First-principles data

Q: What does PBEsol (partly with r2SCAN force constants) + T-matrix and Boltzmann transport give for a titanium interstitial in diamond cubic silicon (defect charge +1, spin moment 3 μB, concentration 1·10²⁰ cm⁻³, neglecting scattering by free electrons and holes) (remark: the same calculation in r2SCAN missed its lab check on dopants that give free carriers; leaves out scattering by the defect's spin or reorientation)?
A: The average phonon-defect scattering rate at 1 THz is 0.12 ns⁻¹, the average phonon-defect scattering rate at 1.5 THz is 0.67 ns⁻¹, the average phonon-defect scattering rate at 2 THz is 2.4 ns⁻¹, the average phonon-defect scattering rate at 3 THz is 25 ns⁻¹, the average phonon-defect scattering rate at 4 THz is 93 ns⁻¹ and the average phonon-defect scattering rate at 6 THz is 140 ns⁻¹.

Task: estimate the HSE06 (partly with r2SCAN force constants) + T-matrix and Boltzmann transport result for a sodium-on-zinc substitution in wurtzite zinc oxide in P63mc (charge state -1, free-carrier scattering neglected, defect concentration 1 × 10²⁰ cm⁻³) (remark: the same calculation in r2SCAN missed its lab check on dopants that give free carriers; the defect's scattering is probably a little low).
Answer: average phonon-defect scattering rate at 1.5 THz 1.5 ns⁻¹, average phonon-defect scattering rate at 2 THz 4.3 ns⁻¹, average phonon-defect scattering rate at 3 THz 20 ns⁻¹ and average phonon-defect scattering rate at 4 THz 23 ns⁻¹

Q: What does HSE06 (partly with r2SCAN force constants) + T-matrix and Boltzmann transport give for an arsenic-on-phosphorus substitution in zinc-blende gallium phosphide (neutral, defect concentration 1 × 10²⁰ cm⁻³) (remark: the same calculation in r2SCAN missed its lab check)?
A: The average phonon-defect scattering rate at 0.5 THz is 0.0037 ns⁻¹, the average phonon-defect scattering rate at 1 THz is 0.069 ns⁻¹, the average phonon-defect scattering rate at 1.5 THz is 0.48 ns⁻¹, the average phonon-defect scattering rate at 2 THz is 3.0 ns⁻¹ and the average phonon-defect scattering rate at 3 THz is 27 ns⁻¹.

Q: What does r2SCAN + T-matrix and Boltzmann transport give for a sodium-on-gallium substitution in zinc-blende gallium arsenide (charge state -2, free-carrier scattering neglected, defect concentration 1 × 10²⁰ cm⁻³) (remark: this method missed its lab check on dopants that give free carriers; the defect's scattering is probably a little low)?
A: The average phonon-defect scattering rate at 0.5 THz is 0.20 ns⁻¹, the average phonon-defect scattering rate at 1 THz is 6.2 ns⁻¹, the average phonon-defect scattering rate at 1.5 THz is 220 ns⁻¹, the average phonon-defect scattering rate at 2 THz is 110 ns⁻¹, the average phonon-defect scattering rate at 3 THz is 62 ns⁻¹ and the average phonon-defect scattering rate at 4 THz is 18 ns⁻¹.

Q: What does HSE06 (partly with r2SCAN force constants) + T-matrix and Boltzmann transport give for a vacancy on O's site in beta-Ga2O3 in C2/m (fourfold O site, charge +2, no free-carrier scattering, 1e20 defects/cm³) (remark: the same calculation in r2SCAN missed its lab check on dopants that give free carriers; the defect's scattering is probably a little low; the longest shear waves are probably too slow; a lower structure may have been missed; this charge state may not be the stable one)?
A: The average phonon-defect scattering rate at 1 THz is 0.68 ns⁻¹.

Task: estimate the r2SCAN + T-matrix and Boltzmann transport result for a molybdenum-on-silicon substitution in zinc-blende silicon carbide (1×10^20 uncharged defects per cm³, each with 2 unpaired electrons) (remark: this method missed its lab check; leaves out scattering by the defect's spin or reorientation).
Answer: average phonon-defect scattering rate at 2 THz 0.74 ns⁻¹, average phonon-defect scattering rate at 3 THz 8.7 ns⁻¹, average phonon-defect scattering rate at 4 THz 240 ns⁻¹, average phonon-defect scattering rate at 6 THz 96 ns⁻¹, average phonon-defect scattering rate at 8 THz 74 ns⁻¹ and average phonon-defect scattering rate at 12 THz 69 ns⁻¹

Task: estimate the HSE06 (partly with r2SCAN force constants) + T-matrix and Boltzmann transport result for Cr on Ga's site in ZnInGaO4 in R3m (ordered model, charge +1, 2 unpaired electrons, no free-carrier scattering, 1e20 defects/cm³) (remark: the same calculation in r2SCAN missed its lab check on dopants that give free carriers; the defect's scattering is probably a little low; leaves out scattering by the defect's spin or reorientation; the real, disordered material conducts heat much less well).
Answer: average phonon-defect scattering rate at 0.5 THz 0.0052 ns⁻¹, average phonon-defect scattering rate at 1 THz 0.066 ns⁻¹, average phonon-defect scattering rate at 1.5 THz 0.29 ns⁻¹, average phonon-defect scattering rate at 2 THz 1.0 ns⁻¹, average phonon-defect scattering rate at 3 THz 19 ns⁻¹ and average phonon-defect scattering rate at 4 THz 9.1 ns⁻¹

Q: What does PBEsol (partly with r2SCAN force constants) + T-matrix and Boltzmann transport give for a zirconium-on-boron substitution in zinc-blende boron phosphide (charge state +1, off-center Zr, free-carrier scattering neglected, defect concentration 1×10²⁰ cm⁻³) (remark: the same calculation in r2SCAN missed its lab check on dopants that give free carriers; from a small supercell, whose images affect the defect strongly)?
A: The average phonon-defect scattering rate at 1.5 THz is 0.51 ns⁻¹, the average phonon-defect scattering rate at 2 THz is 2.0 ns⁻¹, the average phonon-defect scattering rate at 3 THz is 27 ns⁻¹, the average phonon-defect scattering rate at 4 THz is 540 ns⁻¹, the average phonon-defect scattering rate at 6 THz is 150 ns⁻¹ and the average phonon-defect scattering rate at 8 THz is 160 ns⁻¹.

Task: estimate the HSE06 (partly with r2SCAN force constants) + T-matrix and Boltzmann transport result for Ag on C's site in C in Fd-3m (neutral, 3 unpaired electrons, 1e20 defects/cm³) (remark: the same calculation in r2SCAN missed its lab check; leaves out scattering by the defect's spin or reorientation; from a small supercell, whose images affect the defect strongly).
Answer: average phonon-defect scattering rate at 4 THz 16 ns⁻¹, average phonon-defect scattering rate at 6 THz 380 ns⁻¹, average phonon-defect scattering rate at 8 THz 42 ns⁻¹, average phonon-defect scattering rate at 12 THz 45 ns⁻¹, average phonon-defect scattering rate at 16 THz 100 ns⁻¹ and average phonon-defect scattering rate at 24 THz 110 ns⁻¹

Q: What does HSE06 (partly with r2SCAN force constants) + T-matrix and Boltzmann transport give for H on O's site in bixbyite In2O3 in Ia-3 (charge +1, no free-carrier scattering, 1e20 defects/cm³) (remark: the same calculation in r2SCAN missed its lab check on dopants that give free carriers; the defect's scattering is probably a little low; rough, as an atom is too loosely held to be harmonic)?
A: The average phonon-defect scattering rate at 0.5 THz is 0.10 ns⁻¹, the average phonon-defect scattering rate at 1 THz is 2.0 ns⁻¹, the average phonon-defect scattering rate at 1.5 THz is 17 ns⁻¹, the average phonon-defect scattering rate at 2 THz is 84 ns⁻¹, the average phonon-defect scattering rate at 3 THz is 55 ns⁻¹ and the average phonon-defect scattering rate at 4 THz is 48 ns⁻¹.

Q: What does HSE06 (partly with r2SCAN force constants) + T-matrix and Boltzmann transport give for a niobium-on-tin substitution in rutile tin dioxide (charge state +1, free-carrier scattering neglected, defect concentration 1 × 10²⁰ cm⁻³) (remark: the same calculation in r2SCAN missed its lab check on dopants that give free carriers; the defect's scattering is probably a little low; the change in the bonds probably reaches beyond the atoms calculated)?
A: The average phonon-defect scattering rate at 1.5 THz is 0.34 ns⁻¹, the average phonon-defect scattering rate at 2 THz is 1.8 ns⁻¹, the average phonon-defect scattering rate at 3 THz is 41 ns⁻¹, the average phonon-defect scattering rate at 4 THz is 33 ns⁻¹, the average phonon-defect scattering rate at 6 THz is 27 ns⁻¹ and the average phonon-defect scattering rate at 8 THz is 65 ns⁻¹.

Task: estimate the r2SCAN + T-matrix and Boltzmann transport result for a magnesium interstitial in zinc-blende Ge0.5Si0.5 in F-43m (ordered model, q = +2, n_def = 1×10²⁰ cm⁻³, without phonon-carrier scattering) (remark: this method missed its lab check on dopants that give free carriers; the real, disordered material conducts heat much less well).
Answer: average phonon-defect scattering rate at 0.5 THz 0.0026 ns⁻¹, average phonon-defect scattering rate at 1 THz 0.052 ns⁻¹, average phonon-defect scattering rate at 1.5 THz 0.36 ns⁻¹, average phonon-defect scattering rate at 2 THz 1.8 ns⁻¹, average phonon-defect scattering rate at 3 THz 27 ns⁻¹ and average phonon-defect scattering rate at 4 THz 54 ns⁻¹

Q: What does HSE06 (partly with r2SCAN force constants) + T-matrix and Boltzmann transport give for a fluorine-on-oxygen substitution in α-alumina in R-3c (defect charge -1, off-center F resembling an interstitial next to a vacancy, scattering by free carriers excluded, 1e20 defects per cm³) (remark: the same calculation in r2SCAN missed its lab check on dopants that give free carriers; the defect's scattering is probably a little low)?
A: The average phonon-defect scattering rate at 2 THz is 16 ns⁻¹, the average phonon-defect scattering rate at 3 THz is 340 ns⁻¹, the average phonon-defect scattering rate at 4 THz is 99 ns⁻¹, the average phonon-defect scattering rate at 6 THz is 170 ns⁻¹, the average phonon-defect scattering rate at 8 THz is 140 ns⁻¹ and the average phonon-defect scattering rate at 12 THz is 170 ns⁻¹.

Task: estimate the r2SCAN + T-matrix and Boltzmann transport result for a copper-on-indium substitution in zinc-blende indium phosphide in F-43m (charge state -2, free-carrier scattering neglected, defect concentration 1 × 10²⁰ cm⁻³) (remark: this method missed its lab check on dopants that give free carriers; the defect's scattering is probably a little low; the change in the bonds probably reaches beyond the atoms calculated).
Answer: average phonon-defect scattering rate at 0.5 THz 0.018 ns⁻¹, average phonon-defect scattering rate at 1 THz 0.45 ns⁻¹, average phonon-defect scattering rate at 1.5 THz 4.6 ns⁻¹, average phonon-defect scattering rate at 2 THz 31 ns⁻¹ and average phonon-defect scattering rate at 3 THz 14 ns⁻¹

Q: What does HSE06 (partly with r2SCAN force constants) + T-matrix and Boltzmann transport give for a magnesium interstitial in cubic boron arsenide in F-43m (charge state +2, free-carrier scattering neglected, defect concentration 1 × 10²⁰ cm⁻³) (remark: the same calculation in r2SCAN missed its lab check on dopants that give free carriers; from a small supercell, whose images affect the defect strongly)?
A: The average phonon-defect scattering rate at 1.5 THz is 0.12 ns⁻¹, the average phonon-defect scattering rate at 2 THz is 0.41 ns⁻¹, the average phonon-defect scattering rate at 3 THz is 2.8 ns⁻¹, the average phonon-defect scattering rate at 4 THz is 16 ns⁻¹, the average phonon-defect scattering rate at 6 THz is 93 ns⁻¹ and the average phonon-defect scattering rate at 8 THz is 94 ns⁻¹.

Task: estimate the r2SCAN + T-matrix and Boltzmann transport result for a gold interstitial in diamond-cubic germanium in Fd-3m (charge state +1, free-carrier scattering neglected, defect concentration 1 × 10²⁰ cm⁻³) (remark: this method missed its lab check on dopants that give free carriers; rough, as an atom is too loosely held to be harmonic).
Answer: average phonon-defect scattering rate at 0.5 THz 0.17 ns⁻¹, average phonon-defect scattering rate at 1 THz 78 ns⁻¹, average phonon-defect scattering rate at 1.5 THz 130 ns⁻¹, average phonon-defect scattering rate at 2 THz 93 ns⁻¹, average phonon-defect scattering rate at 3 THz 71 ns⁻¹ and average phonon-defect scattering rate at 4 THz 83 ns⁻¹

Task: estimate the PBEsol (partly with r2SCAN force constants) + T-matrix and Boltzmann transport result for a phosphorus-on-oxygen substitution in wurtzite beryllium oxide (neutral charge state, 1 unpaired electron, defect concentration 1 × 10²⁰ cm⁻³) (remark: the same calculation in r2SCAN missed its lab check; leaves out scattering by the defect's spin or reorientation; the change in the bonds probably reaches beyond the atoms calculated; from a small supercell, whose images affect the defect strongly; rough, as an atom is too loosely held to be harmonic).
Answer: average phonon-defect scattering rate at 3 THz 33 ns⁻¹, average phonon-defect scattering rate at 4 THz 33 ns⁻¹, average phonon-defect scattering rate at 6 THz 120 ns⁻¹, average phonon-defect scattering rate at 8 THz 210 ns⁻¹, average phonon-defect scattering rate at 12 THz 150 ns⁻¹ and average phonon-defect scattering rate at 16 THz 150 ns⁻¹

Task: estimate the HSE06 (partly with r2SCAN force constants) + T-matrix and Boltzmann transport result for a hafnium-on-gallium substitution in wurtzite gallium nitride in P63mc (charge state +1, free-carrier scattering neglected, defect concentration 1 × 10²⁰ cm⁻³) (remark: the same calculation in r2SCAN missed its lab check on dopants that give free carriers; the defect's scattering is probably a little low; from a small supercell, whose images affect the defect strongly).
Answer: average phonon-defect scattering rate at 1 THz 0.20 ns⁻¹, average phonon-defect scattering rate at 1.5 THz 1.2 ns⁻¹, average phonon-defect scattering rate at 2 THz 5.9 ns⁻¹, average phonon-defect scattering rate at 3 THz 120 ns⁻¹, average phonon-defect scattering rate at 4 THz 88 ns⁻¹ and average phonon-defect scattering rate at 6 THz 35 ns⁻¹

Q: What does r2SCAN + T-matrix and Boltzmann transport give for a beryllium-on-silicon substitution in beta-silicon nitride (charge state -2, free-carrier scattering neglected, defect concentration 1 × 10²⁰ cm⁻³) (remark: this method missed its lab check on dopants that give free carriers; the defect's scattering is probably a little low; the change in the bonds probably reaches beyond the atoms calculated; this method makes the pure crystal's conductivity far too high)?
A: The average phonon-defect scattering rate at 2 THz is 0.13 ns⁻¹, the average phonon-defect scattering rate at 3 THz is 0.99 ns⁻¹, the average phonon-defect scattering rate at 4 THz is 1.6 ns⁻¹, the average phonon-defect scattering rate at 6 THz is 12 ns⁻¹, the average phonon-defect scattering rate at 8 THz is 40 ns⁻¹ and the average phonon-defect scattering rate at 12 THz is 65 ns⁻¹.

Q: What does r2SCAN + T-matrix and Boltzmann transport give for a hafnium-on-indium substitution in zinc-blende indium arsenide (charge state +1, free-carrier scattering neglected, defect concentration 1 × 10²⁰ cm⁻³) (remark: this method missed its lab check on dopants that give free carriers; the defect's scattering is probably a little low; the host's gap nearly or wholly closes in this functional)?
A: The average phonon-defect scattering rate at 0.5 THz is 0.11 ns⁻¹, the average phonon-defect scattering rate at 1 THz is 3.8 ns⁻¹, the average phonon-defect scattering rate at 1.5 THz is 25 ns⁻¹ and the average phonon-defect scattering rate at 2 THz is 22 ns⁻¹.

Q: What does r2SCAN + T-matrix and Boltzmann transport give for a phosphorus-on-oxygen substitution in B1 magnesium oxide (charge state -1, free-carrier scattering neglected, defect concentration 1 × 10²⁰ cm⁻³) (remark: this method missed its lab check on dopants that give free carriers; the defect's scattering is probably a little low)?
A: The average phonon-defect scattering rate at 2 THz is 0.28 ns⁻¹, the average phonon-defect scattering rate at 3 THz is 2.0 ns⁻¹, the average phonon-defect scattering rate at 4 THz is 10 ns⁻¹, the average phonon-defect scattering rate at 6 THz is 320 ns⁻¹, the average phonon-defect scattering rate at 8 THz is 190 ns⁻¹ and the average phonon-defect scattering rate at 12 THz is 260 ns⁻¹.

Q: What does r2SCAN + T-matrix and Boltzmann transport give for an iron-on-aluminum substitution in wurtzite aluminum nitride (defect charge +1, spin moment 4 μB, concentration 1·10²⁰ cm⁻³, neglecting scattering by free electrons and holes) (remark: this method missed its lab check on dopants that give free carriers; the defect's scattering is probably a little low; leaves out scattering by the defect's spin or reorientation; sensitive to a small gap between the defect's levels)?
A: The average phonon-defect scattering rate at 2 THz is 1.1 ns⁻¹, the average phonon-defect scattering rate at 3 THz is 6.6 ns⁻¹, the average phonon-defect scattering rate at 4 THz is 28 ns⁻¹, the average phonon-defect scattering rate at 6 THz is 220 ns⁻¹, the average phonon-defect scattering rate at 8 THz is 100 ns⁻¹ and the average phonon-defect scattering rate at 12 THz is 110 ns⁻¹.

Task: estimate the PBEsol (partly with r2SCAN force constants) + T-matrix and Boltzmann transport result for an oxygen-on-nitrogen substitution in c-boron nitride (charge state +1, free-carrier scattering neglected, defect concentration 1 × 10²⁰ cm⁻³) (remark: the same calculation in r2SCAN missed its lab check on dopants that give free carriers; the defect's scattering is probably a little low).
Answer: average phonon-defect scattering rate at 3 THz 0.015 ns⁻¹, average phonon-defect scattering rate at 4 THz 0.048 ns⁻¹, average phonon-defect scattering rate at 6 THz 0.27 ns⁻¹, average phonon-defect scattering rate at 8 THz 0.97 ns⁻¹, average phonon-defect scattering rate at 12 THz 7.4 ns⁻¹ and average phonon-defect scattering rate at 16 THz 47 ns⁻¹